Q: What does GW (G0W0 from r²SCAN) give for Li2H4O2BrI (Pmm2, No. 25)?
A: The calculated VBM–CBM gap is 6.52 eV.

Q: What does HISS give for CoNiCuAl2 (P3m1, No. 156)?
A: The calculated VBM–CBM gap is 0.00 eV.

Q: What does HSE06 give for In2Ga2PAs3 (R3m, No. 160)?
A: The calculated VBM–CBM gap is 0.58 eV.

Task: estimate the TPSSh result for Sn2Ge2SSe3 (R3m).
Answer: calculated VBM–CBM gap 0.52 eV